Computed values

- Pt2IrCu3 in P4/mmm: HSE06 formation enthalpy 0.02 eV per atom
- ZrVS4 in P2/m: rVV10 formation enthalpy -1.27 eV per atom